Computed values

Crystal & Space group & Method & Result & measured \\
\hline
α-Ti & P6$_{3}$/mmc, no. 194 & DFT (PBEsol) & N(E) within ~0.2 eV of E$_{F}$ 1.068 states/eV per atom; Fermi-surface average of v$_{F}$ 2.742 10⁵ m/s; Voigt–Reuss–Hill shear modulus 45.08 GPa; Young's modulus (Voigt–Reuss–Hill average) 120.1 GPa; stiffness matrix element C11 179.1 GPa; stiffness matrix element C12 92.80 GPa & shear modulus 43.8 GPa (293 K), Young's modulus 120 GPa (hcp), C11 160 GPa (single crystal), C12 92 GPa (α, hexagonal close-packed, single crystal, 298 K, adiabatic) \\
NaAs3 & R-3m & PET-OMat-S (machine-learned potential) & ΔH$_{f}$ 0.29 eV per atom & - \\